DFT results

## monoclinic zirconium oxide, Y-Cl pair (YZr–ClO), charge +1, spin 1/2, on the O site with 3 Zr at a mean 2.09 Å, about C1 symmetry, nucleus: Zr with 6 O at 2.04 to 2.23 Å and 1 Cl at 2.57 Å, 4.92 Å from the atom with the most spin
HSE06 results
remark: this charge is never the stable one; the isotropic part lacks core polarization
anisotropic component (A∥ − A_iso)/2 of the ⁹¹Zr hyperfine tensor: -3.45 MHz